Relaxed structures from a DFT study of these cases:
- C on Ga's site with added H near the interface of Si3N4 on the polar faces of GaN
- C on Ga's site near the interface of Si3N4 on the polar faces of GaN

They can include metastable forms and reference structures, such as a clean host or a free molecule. Learned potentials proposed many of the starting structures, and made any amorphous part.

A periodic cell (Ga75H22N146Si50, net moment 1 μB), relaxed in r2SCAN:
293
Lattice="11.4786 0 0 -0.4415 11.4701 0 -0.2932 -0.2245 23.9293" pbc="T T T"
H 7.25 10.293 0.015
N 10.167 1.226 0.434
N 0.027 6.618 0.506
N 9.186 4.397 0.675
N 10.519 9.625 0.734
N 1.694 0.452 0.799
N 7 1.96 0.784
N 3.847 2.701 0.829
N 0.767 3.564 0.828
N 6.145 4.967 0.756
N 3.096 5.735 0.808
N 5.302 8.05 0.846
N 2.181 8.842 0.815
N 4.313 11.102 0.755
N 8.316 7.344 0.918
N 7.42 10.397 1.005
Ga 8.743 2.492 1.247
Ga 1.79 6.955 1.242
Ga 10.143 7.83 1.336
Ga 0.807 10.209 1.269
Ga 9.232 10.974 1.313
Ga 6.541 0.274 1.442
Ga 3.378 0.896 1.444
Ga 0.399 1.681 1.352
Ga 5.699 3.161 1.402
Ga 10.946 4.863 1.413
Ga 4.772 6.243 1.398
Ga 3.99 9.337 1.39
Ga 2.592 4.065 1.456
Ga 7.855 5.55 1.457
Ga 7.02 8.605 1.553
N 0.362 1.728 3.33
N 8.797 2.498 3.265
N 10.966 4.821 3.334
N 1.682 7.013 3.265
N 10.113 7.845 3.301
N 3.939 9.354 3.337
N 0.8 10.126 3.294
N 9.226 10.931 3.294
N 6.53 0.189 3.396
N 3.471 0.935 3.396
N 5.655 3.253 3.363
N 2.574 3.991 3.398
N 7.877 5.546 3.376
N 4.816 6.31 3.369
N 7.002 8.607 3.457
Ga 2.129 8.809 3.464
Ga 1.685 0.444 3.99
Ga 10.092 1.234 3.991
Ga 7.016 1.991 3.961
Ga 3.905 2.724 4.027
Ga 0.804 3.501 3.996
Ga 9.209 4.259 3.984
Ga 6.107 5.021 4.018
Ga 3.039 5.785 3.978
Ga -0.064 6.588 4.006
Ga 8.354 7.329 4.016
Ga 10.528 9.639 3.979
Ga 7.458 10.424 4.007
Ga 4.343 11.153 4.049
Ga 5.236 8.068 4.053
H 2.045 9.196 5.269
N 7.008 1.991 5.931
N 9.216 4.278 5.935
N 3.021 5.814 5.94
N 10.537 9.656 5.944
N 1.683 0.452 5.967
N 10.095 1.226 5.957
N 3.902 2.74 5.978
N 0.812 3.515 5.952
N 6.112 5.037 5.96
N -0.06 6.59 5.952
N 8.349 7.347 5.957
N 5.224 8.102 5.987
N 7.451 10.415 5.959
N 4.342 11.158 5.994
N 2.123 8.921 6.244
Ga 6.564 0.218 6.604
Ga 3.444 0.966 6.636
Ga 0.376 1.745 6.633
Ga 8.764 2.496 6.591
Ga 5.674 3.246 6.597
Ga 2.579 4.022 6.606
Ga 10.978 4.79 6.594
Ga 7.885 5.555 6.568
Ga 4.786 6.303 6.608
Ga 1.7 7.05 6.624
Ga 10.106 7.883 6.61
Ga 7.013 8.625 6.582
Ga 9.206 10.919 6.617
Ga 3.964 9.396 6.687
Ga 0.734 10.225 6.75
N 8.761 2.503 8.543
N 5.667 3.244 8.548
N 10.995 4.801 8.546
N 7.881 5.572 8.504
N 6.999 8.631 8.525
N 6.545 0.202 8.566
N 3.443 0.972 8.591
N 0.391 1.737 8.608
N 2.579 4.027 8.564
N 4.789 6.297 8.552
N 1.72 7.095 8.555
N 10.114 7.915 8.559
N 3.91 9.367 8.603
N 9.213 10.916 8.578
N 0.802 10.175 8.678
Ga 9.207 4.307 9.134
Ga 8.338 7.359 9.129
Ga 10.086 1.234 9.207
Ga 6.996 1.986 9.196
Ga 3.9 2.759 9.227
Ga 6.131 5.023 9.163
Ga 3.018 5.805 9.214
Ga -0.056 6.609 9.155
Ga 5.247 8.082 9.17
Ga 7.442 10.404 9.197
Ga 4.323 11.16 9.207
Ga 1.709 0.472 9.335
Ga 0.833 3.525 9.252
Ga 2.137 8.868 9.253
Ga 10.527 9.687 9.331
N 8.35 7.383 11.044
N 10.066 1.247 11.147
N 9.201 4.346 11.057
N 6.145 4.992 11.112
N -0.056 6.642 11.071
N 5.252 8.051 11.099
N 4.277 11.105 11.137
N 6.996 1.966 11.163
N 3.901 2.765 11.184
N 3.009 5.807 11.156
N 2.151 8.839 11.202
N 7.433 10.399 11.164
N 1.727 0.446 11.317
N 0.83 3.534 11.25
N 10.552 9.751 11.35
Ga 6.484 0.16 11.724
Ga 8.776 2.571 11.704
Ga 10.962 4.874 11.662
Ga 7.874 5.628 11.722
Ga 4.802 6.254 11.716
Ga 10.094 7.902 11.748
Ga 7.006 8.594 11.717
Ga 5.676 3.227 11.785
Ga 1.679 7.055 11.83
Ga 3.938 9.289 11.771
Ga 3.505 0.981 11.888
Ga 0.345 1.725 11.877
Ga 2.605 4.059 11.933
Ga 9.126 11.008 11.892
Ga 0.932 10.11 12.034
H 0.18 1.543 13.412
H 3.851 1.159 13.479
N 6.104 -0.026 13.55
N 8.943 2.952 13.557
N 10.794 5.199 13.594
N 8.083 5.776 13.639
N 5.014 6.101 13.609
N 10.001 7.817 13.642
N 6.988 8.28 13.604
N 2.954 4.271 13.805
N 1.406 7.123 13.751
N 4.063 8.678 13.758
N 9.023 -0.005 13.945
N 5.583 3.139 13.865
H -0.014 4.533 14.01
N 1.578 9.811 13.972
H 6.554 3.381 14.098
Si 9.149 4.572 14.088
H 4.268 9.614 14.142
Si 8.404 7.417 14.156
Si 5.5 7.607 14.202
Si -0.215 6.833 14.273
Si 4.562 4.644 14.358
H 0.445 2.657 14.453
Si 2.389 8.33 14.492
H 9.322 10.967 14.492
Si 5.566 1.313 14.554
Si 6.956 11.173 14.626
Si 8.823 1.714 14.717
N 0.552 3.394 15.158
N 7.239 1.371 15.274
Si 2.177 3.897 15.27
Si 0.897 10.592 15.259
N 1.518 0.8 15.502
N 10.671 10.635 15.68
N 3.37 2.727 15.847
N 9.203 4.325 15.755
N 4.647 0.438 15.904
N 10.09 1.831 15.913
N 5.697 7.639 15.913
N 8.473 7.855 15.862
N 6.588 10.166 15.93
N -0.383 6.783 16.021
N 4.714 4.823 16.088
Si 10.613 3.454 16.176
N 2.806 8.033 16.18
Si -0.107 0.799 16.278
Si 3.018 1.165 16.279
H 9.048 5.116 16.367
N 1.957 5.247 16.399
Si 7.041 8.581 16.442
Si 9.809 7.58 16.901
Si 4.379 7.918 16.907
N 1.293 10.026 16.902
Si 5.269 10.854 16.918
H 6.417 2.042 17.047
Si 4.542 3.33 16.977
Si 3.453 5.385 17.201
Si 0.504 5.744 17.154
Si -0.361 10.193 17.302
N 4.252 9.567 17.538
N 11.076 4.202 17.615
Si 2.514 9.161 17.605
N 5.698 2.346 17.712
H 6.813 6.035 17.831
N 2.588 1.343 17.925
N 10.308 8.909 17.944
N -0.145 0.311 18.002
N 9.399 6.428 18.089
N 4.069 6.687 18.103
N 6.861 0.11 18.169
N 3.5 3.992 18.195
N 7.092 8.757 18.153
H 2.036 0.605 18.336
H 8.749 2.13 18.634
N 0.608 6.739 18.589
Si 7.927 5.981 18.79
Si 2.669 2.724 18.927
Si 7.378 10.351 18.877
Si 5.922 1.264 19.142
N 9.641 2.197 19.12
Si 10.063 3.877 19.05
N 8.356 4.416 19.331
N 2.111 8.841 19.337
Si 10.364 0.678 19.416
Si 10.568 6.504 19.371
N 8.982 10.663 19.505
Si 10.114 9.288 19.646
Si 6.504 8.116 19.715
Si 4.281 6.266 19.823
N 4.978 -0.074 19.942
Si 1.61 7.258 19.937
N 1.294 3.018 19.954
N 3.807 2.298 20.116
N 10.929 4.97 20.075
N 5.432 4.892 20.163
N 7.497 6.85 20.243
N 2.569 5.849 20.27
N 9.9 7.763 20.318
N 4.898 7.914 20.273
N 6.642 9.746 20.313
N 6.399 2.463 20.361
Si 7.117 4.025 20.429
N 2.144 0.31 20.502
Si 1.128 4.643 20.604
N -0.025 9.879 20.603
Si 1.72 10.056 20.581
Si 4.896 3.359 20.748
Si 3.776 0.737 20.78
Si 4.784 9.727 20.795
Si 1.132 1.591 21.045
N 10.993 0.929 21.128
H -0.383 10.697 21.114
Si 8.689 7.363 21.463
H 0.171 8.227 21.517
N 0.707 7.359 21.555
N 3.141 9.869 21.675
Si 7.264 10.089 21.91
N 8.367 0.278 22.142
N 7.366 4.284 22.167
N 0.774 4.822 22.312
N 9.537 6.014 22.347
N 8.205 8.738 22.317
N 4.521 3.63 22.407
N 5.535 10.143 22.396
H 7.569 0.817 22.501
N 4.082 0.94 22.455
Si 9.81 1.249 22.492
N 1.68 2.299 22.526
N 10.125 3.026 22.512
H 5.507 6.107 22.557
Si -0.177 6.224 22.618
Si 8.969 4.383 22.828
Si 5.794 4.708 22.936
Si 4.06 10.835 22.936
Si 3.431 2.402 23.035
Si 0.383 3.345 23.034
H 10.091 9.368 23.646
H 1.947 8.619 23.718
H 7.965 7.271 23.837
H 5.078 7.857 23.756

A periodic cell (Ga75H22N146Si50, net moment 1 μB), relaxed in r2SCAN:
293
Lattice="11.4786 0 0 -0.4415 11.4701 0 -0.2932 -0.2245 23.9293" pbc="T T T"
H 7.224 10.308 0.013
N 10.159 1.234 0.43
N 0.029 6.631 0.527
N 9.179 4.407 0.676
N 1.684 0.446 0.821
N 6.989 1.971 0.785
N 3.835 2.718 0.831
N 0.758 3.571 0.828
N 6.129 4.984 0.758
N 2.164 8.861 0.81
N 10.524 9.636 0.754
N 4.301 11.099 0.77
N 3.06 5.776 0.854
N 8.299 7.357 0.916
N 5.265 8.078 0.877
N 7.409 10.408 1.001
Ga 8.735 2.501 1.241
Ga 0.395 1.686 1.345
Ga 1.778 7.023 1.33
Ga 10.13 7.839 1.33
Ga 0.825 10.195 1.328
Ga 9.224 10.979 1.3
Ga 6.527 0.282 1.44
Ga 3.371 0.907 1.44
Ga 5.689 3.175 1.4
Ga 10.944 4.877 1.41
Ga 4.752 6.263 1.406
Ga 2.578 4.087 1.454
Ga 7.843 5.562 1.452
Ga 6.997 8.618 1.547
Ga 3.923 9.344 1.459
N 0.351 1.746 3.326
N 8.792 2.507 3.26
N 10.961 4.832 3.332
N 1.679 7.09 3.325
N 10.099 7.849 3.297
N 0.785 10.147 3.32
N 9.213 10.942 3.284
N 6.529 0.202 3.394
N 3.47 0.953 3.394
N 5.65 3.265 3.362
N 2.565 4.006 3.4
N 7.868 5.553 3.373
N 4.807 6.324 3.382
N 3.902 9.373 3.386
N 6.996 8.618 3.453
Ga 2.085 8.89 3.87
Ga 1.678 0.463 3.963
Ga 10.086 1.24 3.98
Ga 7.011 2.003 3.953
Ga 3.899 2.74 4.02
Ga 0.797 3.512 3.99
Ga 9.204 4.267 3.975
Ga 6.097 5.034 4.016
Ga 3.016 5.806 3.969
Ga -0.064 6.599 3.999
Ga 8.345 7.336 4.007
Ga 5.229 8.092 4.044
Ga 10.513 9.647 3.952
Ga 7.453 10.433 3.998
Ga 4.342 11.166 4.039
H 2.979 8.087 5.587
N 1.707 0.437 5.945
N 10.1 1.217 5.948
N 7.012 1.997 5.926
N 0.812 3.502 5.95
N 9.206 4.269 5.928
N 3.01 5.809 5.949
N 2.25 8.756 5.894
N 10.553 9.629 5.923
N 3.905 2.745 5.972
N 6.108 5.04 5.96
N -0.095 6.562 5.952
N 8.34 7.342 5.95
N 5.219 8.109 5.992
N 7.461 10.412 5.953
N 4.361 11.19 5.989
Ga 6.585 0.228 6.602
Ga 3.455 0.978 6.628
Ga 0.381 1.729 6.623
Ga 8.767 2.489 6.586
Ga 5.676 3.248 6.595
Ga 2.579 4.012 6.603
Ga 10.961 4.761 6.593
Ga 7.881 5.55 6.565
Ga 4.784 6.299 6.612
Ga 10.091 7.866 6.605
Ga 7.015 8.623 6.577
Ga 0.759 10.201 6.648
Ga 9.218 10.91 6.608
Ga 1.632 6.973 6.66
Ga 4.005 9.458 6.687
N 8.764 2.492 8.539
N 5.669 3.237 8.546
N 10.993 4.784 8.545
N 7.881 5.563 8.503
N 6.998 8.627 8.521
N 6.553 0.195 8.563
N 3.451 0.967 8.581
N 0.396 1.719 8.595
N 2.579 4.016 8.562
N 4.787 6.291 8.555
N 1.71 7.079 8.563
N 10.11 7.899 8.552
N 3.902 9.366 8.583
N 0.834 10.136 8.583
N 9.224 10.903 8.567
Ga 9.204 4.296 9.135
Ga 8.334 7.35 9.128
Ga 10.091 1.223 9.201
Ga 6.999 1.981 9.196
Ga 3.902 2.752 9.227
Ga 0.835 3.508 9.25
Ga 6.132 5.015 9.165
Ga 3.02 5.789 9.218
Ga -0.07 6.59 9.164
Ga 5.247 8.076 9.162
Ga 2.142 8.851 9.24
Ga 7.451 10.397 9.194
Ga 4.329 11.16 9.207
Ga 1.717 0.445 9.297
Ga 10.546 9.67 9.295
N 8.348 7.375 11.041
N 10.068 1.239 11.14
N 9.201 4.339 11.058
N 6.145 4.984 11.114
N -0.058 6.629 11.074
N 5.251 8.046 11.09
N 4.282 11.096 11.132
N 6.998 1.96 11.163
N 3.901 2.756 11.181
N 0.832 3.523 11.246
N 3.009 5.799 11.156
N 2.153 8.828 11.188
N 7.436 10.393 11.161
N 1.726 0.424 11.277
N 10.564 9.739 11.321
Ga 6.486 0.155 11.726
Ga 8.779 2.562 11.705
Ga 10.963 4.86 11.665
Ga 7.875 5.621 11.723
Ga 4.802 6.249 11.716
Ga 10.094 7.897 11.741
Ga 7.006 8.588 11.713
Ga 5.674 3.218 11.785
Ga 1.679 7.046 11.828
Ga 3.938 9.282 11.767
Ga 3.497 0.967 11.881
Ga 0.354 1.707 11.861
Ga 2.606 4.048 11.934
Ga 9.135 10.997 11.879
Ga 0.934 10.1 12.023
H 0.209 1.524 13.399
H 3.79 1.131 13.464
N 6.105 -0.014 13.554
N 8.948 2.948 13.557
N 10.795 5.197 13.595
N 8.084 5.774 13.639
N 5.016 6.098 13.609
N 10 7.818 13.637
N 6.987 8.278 13.6
N 1.405 7.122 13.748
N 2.954 4.271 13.805
N 4.063 8.676 13.753
N 9.025 -0.008 13.946
N 5.582 3.132 13.87
H -0.013 4.532 14.015
N 1.576 9.809 13.967
H 6.554 3.378 14.096
Si 9.151 4.569 14.089
H 4.267 9.612 14.137
Si 8.404 7.416 14.155
Si 5.5 7.605 14.202
Si -0.216 6.833 14.271
Si 4.56 4.643 14.361
H 0.448 2.655 14.454
Si 2.388 8.329 14.49
H 9.325 10.964 14.492
Si 5.588 1.32 14.574
Si 6.961 11.171 14.627
Si 8.832 1.71 14.718
N 0.553 3.393 15.156
N 7.251 1.37 15.283
Si 2.177 3.898 15.271
Si 0.899 10.592 15.256
N 1.522 0.8 15.504
N 10.673 10.636 15.679
N 9.203 4.322 15.756
N 4.654 0.446 15.907
N 10.097 1.83 15.914
N 3.37 2.73 15.85
N 5.697 7.64 15.912
N 8.472 7.855 15.861
N 6.589 10.166 15.931
N -0.384 6.784 16.019
N 4.713 4.825 16.09
Si 10.615 3.453 16.178
N 2.807 8.033 16.177
Si -0.101 0.798 16.281
Si 3.021 1.168 16.281
H 9.046 5.112 16.368
N 1.955 5.248 16.399
Si 7.041 8.581 16.445
Si 9.808 7.58 16.901
Si 4.379 7.92 16.907
N 1.293 10.024 16.899
Si 5.271 10.856 16.922
Si 4.541 3.333 16.982
H 6.423 2.05 17.06
Si 3.451 5.387 17.204
Si 0.503 5.746 17.155
Si -0.36 10.192 17.3
N 4.251 9.568 17.536
N 11.076 4.204 17.616
Si 2.514 9.161 17.606
N 5.698 2.352 17.718
H 6.813 6.039 17.836
N 2.591 1.344 17.928
N 10.307 8.91 17.943
N -0.142 0.31 18.003
N 9.399 6.429 18.09
N 4.068 6.689 18.104
N 6.858 0.113 18.173
N 3.499 3.994 18.198
N 7.09 8.759 18.156
H 2.044 0.605 18.341
H 8.746 2.133 18.639
N 0.608 6.741 18.59
Si 7.927 5.985 18.794
Si 2.67 2.725 18.933
Si 7.375 10.353 18.881
Si 5.919 1.267 19.149
N 9.642 2.199 19.117
Si 10.062 3.88 19.052
N 8.355 4.419 19.334
N 2.109 8.844 19.338
Si 10.363 0.68 19.416
Si 10.568 6.506 19.373
N 8.981 10.666 19.504
Si 10.112 9.291 19.646
Si 6.503 8.119 19.721
Si 4.279 6.27 19.826
N 4.978 -0.07 19.949
Si 1.608 7.262 19.942
N 1.294 3.022 19.958
N 3.808 2.298 20.121
N 10.928 4.971 20.076
N 5.43 4.896 20.165
N 7.499 6.854 20.248
N 2.568 5.853 20.272
N 9.9 7.766 20.318
N 4.896 7.917 20.275
N 6.64 9.749 20.317
N 6.399 2.467 20.367
Si 7.115 4.031 20.434
N 2.142 0.314 20.505
Si 1.126 4.647 20.608
N -0.027 9.884 20.601
Si 1.719 10.059 20.583
Si 3.775 0.737 20.791
Si 4.895 3.363 20.752
Si 4.782 9.732 20.801
Si 1.129 1.594 21.048
N 10.989 0.933 21.128
H -0.386 10.699 21.114
Si 8.694 7.368 21.468
H 0.168 8.23 21.519
N 0.707 7.364 21.558
N 3.139 9.873 21.676
Si 7.262 10.093 21.914
N 8.362 0.284 22.138
N 7.362 4.298 22.17
N 0.775 4.828 22.317
N 8.207 8.744 22.318
N 4.515 3.637 22.409
N 9.544 6.023 22.356
N 5.531 10.146 22.402
H 7.562 0.824 22.492
N 4.077 0.94 22.467
Si 9.804 1.257 22.49
N 1.674 2.301 22.53
N 10.119 3.034 22.511
H 5.496 6.12 22.557
Si -0.166 6.235 22.637
Si 8.967 4.394 22.83
Si 5.786 4.722 22.937
Si 3.426 2.407 23.038
Si 0.378 3.351 23.035
Si 4.052 10.83 22.951
H 1.934 8.629 23.716
H 10.134 9.388 23.663
H 7.948 7.285 23.834
H 5.016 7.901 23.786

A periodic cell (Ga75H22N146Si50, charge +1), relaxed in HSE06:
293
Lattice="11.4786 0 0 -0.4415 11.4701 0 -0.2932 -0.2245 23.9293" pbc="T T T"
H 7.253 10.335 0.019
N 10.158 1.241 0.444
N 0.004 6.641 0.503
N 9.188 4.41 0.673
N 6.151 4.981 0.725
N 6.994 1.98 0.811
N 3.85 2.714 0.806
N 0.743 3.569 0.809
N 5.277 8.129 0.841
N 2.175 8.912 0.783
N 10.539 9.651 0.789
N 4.308 11.105 0.77
N 1.686 0.458 0.858
N 8.297 7.37 0.92
N 7.42 10.425 1.008
N 3.049 5.802 1.181
Ga 8.74 2.506 1.252
Ga 4.87 6.312 1.309
Ga 1.696 7.132 1.271
Ga 10.117 7.862 1.349
Ga 9.231 10.989 1.323
Ga 0.386 1.684 1.365
Ga 5.696 3.183 1.404
Ga 2.542 3.977 1.405
Ga 10.945 4.885 1.407
Ga 0.832 10.215 1.395
Ga 6.531 0.288 1.45
Ga 3.381 0.904 1.452
Ga 7.863 5.569 1.45
Ga 3.921 9.365 1.488
Ga 7.01 8.643 1.56
Ga 3.039 5.848 3.207
N 0.354 1.763 3.341
N 8.798 2.518 3.27
N 10.975 4.848 3.33
N 4.883 6.357 3.319
N 1.645 7.158 3.29
N 10.102 7.86 3.31
N 9.222 10.953 3.3
N 6.532 0.211 3.402
N 3.478 0.966 3.404
N 5.649 3.281 3.364
N 2.562 3.988 3.376
N 7.88 5.559 3.371
N 3.908 9.374 3.405
N 0.815 10.144 3.364
N 7.004 8.632 3.461
Ga 1.682 0.472 3.991
Ga 10.091 1.251 3.999
Ga 7.012 2.011 3.96
Ga 3.905 2.751 4.04
Ga 0.801 3.528 4.012
Ga 9.215 4.279 3.983
Ga 6.108 5.043 4.02
Ga -0.058 6.615 4.018
Ga 8.349 7.347 4.018
Ga 2.121 8.887 4.029
Ga 10.53 9.661 3.981
Ga 7.458 10.445 4.013
Ga 5.234 8.105 4.062
Ga 4.345 11.173 4.06
H 3.004 5.71 5.192
N 7.004 1.999 5.93
N 9.22 4.283 5.933
N 10.529 9.654 5.939
N 1.688 0.467 5.963
N 10.09 1.231 5.959
N 3.899 2.75 5.987
N 0.813 3.518 5.964
N 6.114 5.043 5.96
N -0.062 6.59 5.962
N 8.341 7.351 5.957
N 5.226 8.097 5.992
N 2.13 8.878 5.973
N 7.453 10.423 5.961
N 4.344 11.161 6
N 3.02 5.795 6.195
Ga 6.56 0.218 6.607
Ga 3.449 0.962 6.633
Ga 0.373 1.732 6.634
Ga 8.761 2.5 6.592
Ga 5.674 3.251 6.606
Ga 10.981 4.796 6.606
Ga 7.891 5.558 6.571
Ga 10.097 7.887 6.609
Ga 7.008 8.636 6.586
Ga 3.896 9.376 6.626
Ga 0.806 10.163 6.629
Ga 9.215 10.918 6.618
Ga 2.56 3.96 6.689
Ga 4.84 6.319 6.662
Ga 1.672 7.128 6.653
N 8.759 2.502 8.541
N 7.881 5.568 8.505
N 6.996 8.631 8.526
N 6.548 0.199 8.564
N 3.448 0.968 8.584
N 0.387 1.731 8.602
N 5.666 3.242 8.552
N 2.575 4.007 8.615
N 10.995 4.794 8.553
N 4.799 6.294 8.586
N 1.711 7.098 8.573
N 10.108 7.906 8.555
N 3.893 9.357 8.56
N 0.817 10.152 8.596
N 9.215 10.912 8.575
Ga 9.206 4.303 9.14
Ga 8.333 7.358 9.132
Ga 10.084 1.23 9.203
Ga 6.995 1.982 9.198
Ga 3.906 2.742 9.25
Ga 6.137 5.015 9.185
Ga 3.014 5.803 9.228
Ga -0.063 6.603 9.165
Ga 5.238 8.093 9.169
Ga 2.135 8.871 9.247
Ga 7.444 10.402 9.198
Ga 4.321 11.143 9.19
Ga 1.707 0.445 9.294
Ga 0.823 3.511 9.275
Ga 10.546 9.683 9.295
N 8.344 7.377 11.044
N 10.063 1.244 11.14
N 9.2 4.341 11.061
N 6.146 4.98 11.127
N -0.062 6.634 11.077
N 5.248 8.049 11.097
N 4.281 11.091 11.122
N 6.995 1.962 11.162
N 3.902 2.753 11.194
N 3.007 5.804 11.164
N 2.148 8.835 11.195
N 7.431 10.395 11.165
N 1.718 0.427 11.269
N 0.826 3.527 11.26
N 10.554 9.743 11.323
Ga 6.479 0.159 11.725
Ga 8.775 2.565 11.707
Ga 10.959 4.867 11.672
Ga 7.875 5.623 11.73
Ga 4.801 6.249 11.722
Ga 10.09 7.899 11.745
Ga 7.002 8.588 11.719
Ga 5.672 3.214 11.796
Ga 1.675 7.053 11.831
Ga 3.933 9.283 11.77
Ga 3.49 0.957 11.878
Ga 0.351 1.707 11.861
Ga 2.607 4.051 11.938
Ga 9.128 11.003 11.874
Ga 0.929 10.105 12.02
H 0.205 1.502 13.402
H 3.736 1.101 13.46
N 6.112 0.01 13.557
N 8.948 2.948 13.558
N 10.798 5.194 13.6
N 8.088 5.769 13.642
N 5.021 6.088 13.614
N 9.995 7.812 13.639
N 6.985 8.271 13.605
N 1.398 7.127 13.75
N 2.954 4.273 13.81
N 4.059 8.671 13.754
N 9.03 -0.005 13.943
N 5.582 3.123 13.885
H -0.014 4.531 14.022
N 1.568 9.81 13.965
H 6.551 3.376 14.107
Si 9.157 4.567 14.091
H 4.266 9.602 14.144
Si 8.402 7.409 14.159
Si 5.497 7.598 14.202
Si -0.22 6.832 14.272
Si 4.557 4.638 14.37
H 0.459 2.649 14.469
Si 2.382 8.332 14.489
H 9.327 10.97 14.492
Si 5.616 1.332 14.595
Si 6.965 11.175 14.627
Si 8.845 1.712 14.721
N 0.56 3.393 15.163
N 7.267 1.368 15.296
Si 2.181 3.904 15.278
Si 0.901 10.593 15.259
N 1.528 0.799 15.513
N 10.679 10.642 15.682
N 9.21 4.317 15.755
N 4.664 0.46 15.908
N 10.108 1.831 15.915
N 3.372 2.736 15.854
N 5.696 7.638 15.912
N 8.47 7.85 15.863
N 6.591 10.166 15.928
N -0.388 6.78 16.02
N 4.707 4.824 16.099
Si 10.621 3.454 16.177
N 2.807 8.036 16.178
Si -0.091 0.799 16.285
Si 3.028 1.172 16.281
H 9.052 5.104 16.368
N 1.952 5.247 16.409
Si 7.039 8.58 16.439
Si 9.808 7.577 16.9
Si 4.38 7.923 16.904
N 1.293 10.024 16.898
Si 5.276 10.857 16.917
Si 4.536 3.333 16.989
H 6.414 2.042 17.063
Si 3.447 5.387 17.207
Si 0.495 5.744 17.155
Si -0.359 10.191 17.3
N 4.25 9.571 17.527
N 11.074 4.208 17.618
Si 2.516 9.16 17.597
N 5.689 2.343 17.72
H 6.813 6.042 17.836
N 2.594 1.347 17.927
N 10.309 8.906 17.941
N -0.139 0.306 18.007
N 9.404 6.426 18.092
N 4.064 6.693 18.104
N 6.853 0.11 18.172
N 3.503 3.998 18.211
N 7.087 8.761 18.153
H 2.038 0.61 18.331
H 8.761 2.136 18.647
N 0.607 6.739 18.59
Si 7.932 5.985 18.791
Si 2.672 2.722 18.934
Si 7.373 10.352 18.876
Si 5.912 1.262 19.143
N 9.655 2.202 19.124
Si 10.07 3.884 19.051
N 8.362 4.419 19.332
N 2.115 8.841 19.333
Si 10.368 0.677 19.416
Si 10.57 6.509 19.374
N 8.981 10.665 19.502
Si 10.112 9.291 19.637
Si 6.503 8.117 19.711
Si 4.28 6.273 19.817
N 4.983 -0.078 19.947
Si 1.608 7.26 19.928
N 1.299 3.025 19.962
N 3.805 2.288 20.126
N 10.936 4.975 20.082
N 5.435 4.898 20.176
N 7.496 6.85 20.242
N 2.569 5.856 20.274
N 9.896 7.768 20.319
N 4.898 7.918 20.27
N 6.642 9.745 20.314
N 6.394 2.469 20.357
Si 7.115 4.03 20.417
N 2.142 0.31 20.5
Si 1.135 4.655 20.602
N -0.023 9.88 20.593
Si 1.721 10.055 20.571
Si 4.896 3.358 20.738
Si 3.776 0.722 20.784
Si 4.786 9.73 20.794
Si 1.135 1.592 21.041
N 10.995 0.928 21.138
H -0.379 10.693 21.107
N 0.696 7.357 21.543
Si 8.684 7.365 21.457
H 0.158 8.222 21.493
N 3.142 9.878 21.669
Si 7.265 10.078 21.91
N 8.374 0.266 22.153
N 7.371 4.282 22.156
N 0.786 4.831 22.323
N 9.534 6.013 22.343
N 8.193 8.725 22.327
N 4.514 3.635 22.401
N 5.534 10.136 22.4
H 7.569 0.813 22.475
N 4.083 0.93 22.46
Si 9.809 1.247 22.493
N 1.677 2.299 22.528
N 10.12 3.026 22.511
H 5.494 6.111 22.55
Si -0.188 6.228 22.602
Si 8.97 4.387 22.822
Si 5.806 4.706 22.897
Si 4.059 10.824 22.944
Si 3.434 2.393 23.011
Si 0.367 3.344 23.012
H 1.946 8.743 23.694
H 10.177 9.412 23.699
H 7.955 7.316 23.84
H 5.049 8.027 23.759
